Compound & Symmetry & System & Functional & Remark & Ionisation energy [eV] & expt. \\
\hline
monoclinic Cu$_{2}$HfS$_{3}$ & P2$_{1}$/m & (100) face, 18.1 Å film & DFT-HSE06 & - & 5.5 & - \\
orthorhombic InGa$_{2}$As$_{3}$ & C222$_{1}$ & (110) face, 16.5 Å film & HISS & - & 5.1 & - \\
tetragonal ordered Ge$_{0.5}$Si$_{0.5}$O$_{2}$ & P-42$_{1}$m & (001) face, 11.2 Å film & HSE06@PBE & - & 7.7 & - \\
CdHfF6 & Fm-3m & (001) surface, 8.4 Å film & DFT-HSE06 & - & 11.4 & - \\
tetragonal ordered AlP$_{0.4}$Sb$_{0.6}$ & I-4m2 & (100) face, 8.3 Å film & DFT-HSE06 & - & 5.3 & - \\
cubic BaSiF$_{6}$ & Fm-3m & (110) face, 12.1 Å film & optB88-vdW & - & 7.6 & - \\
Sb$_{2}$Te$_{5}$ & - & neutral tellurium-site vacancy (3-fold site) in a sheet, 35-atom cell & DFT-r2SCAN & doubtful & 4.8 & - \\
Mg5SSe4 & Immm & (010) surface, 8.1 Å film & DFT-PBEsol & - & 5.2 & - \\
trigonal InAlBP$_{3}$ & P3m1 & (11-20) face, 3.7 Å film & r²SCAN+D4 & - & 5.8 & - \\
CdF2 & P42/mnm & (110) surface, 7.2 Å film & r²SCAN+SOC & - & 8.6 & CdF2 (Fm-3m): ionisation energy = 11.7 eV (photoemission threshold, UPS) \\
tetragonal Ba$_{2}$TiSe$_{4}$ & I4/mmm & (100) face, 4.9 Å film & DFT-r2SCAN & - & 4.6 & - \\
triclinic Pb$_{2}$Sn$_{2}$S$_{3}$Te & P-1 & (100) face, 20.7 Å film & DFT-PBEsol & doubtful: the cells may differ in a second way, such as a distortion that only some of them made, so their differences needn't come from the stated change & 4.6 & - \\
hexagonal SrAuAs & P-6m2 & (11-20) face, 4.4 Å film & DFT-PBEsol & - & 3.1 & - \\
orthorhombic Gd$_{2}$Te$_{3}$ & Pnma & (100) face, 11.9 Å film & DFT-HSE06 & - & 6.2 & - \\
rhombohedral Bi$_{2}$PoSe$_{2}$ & R3m & two-dimensional structure, 3 layers & vdW-DF-C09 & doubtful & 6.1 & - \\
trigonal CaSn$_{2}$Te$_{3}$ & P-3m1 & (10-10) face, 3.9 Å film & TASK & - & 4.8 & - \\
orthorhombic ordered InP$_{0.25}$As$_{0.75}$ & Pmn2$_{1}$ & (100) face, 6.4 Å film & DFT-r2SCAN & - & 5.2 & - \\
orthorhombic CsPbBr$_{3}$ & Cmcm & (100) face, 6.7 Å film & DFT (LDA) & - & 4.7 & CsPbBr3 (Pnma): ionisation energy = 5.91 eV (film, UPS) \\
orthorhombic ordered GaP$_{0.2}$Sb$_{0.8}$ & Imm2 & (010) face, 10.6 Å film & DFT-r2SCAN & - & 4.7 & - \\
tetragonal ordered Sn$_{0.2}$Ge$_{0.8}$ & I4$_{1}$/a & (101) face, 9.9 Å film, hydrogen-capped & DFT (LDA) & - & 4.4 & - \\
trigonal HgGaTeI & P3m1 & two-dimensional structure, 2 layers & r²SCAN+rVV10 & doubtful & 5.0 & - \\
monoclinic MgZn$_{3}$SSe$_{3}$ & Cm & (010) face, 6.0 Å film & r²SCAN+D4 & - & 6.2 & - \\
orthorhombic BaTeS$_{3}$ & Pnma & (001) face, 5.5 Å film & DFT-PBEsol & - & 4.8 & - \\
cubic NaRaIrH$_{6}$ & F-43m & (110) face, 5.6 Å film & HISS+SOC & - & 5.3 & - \\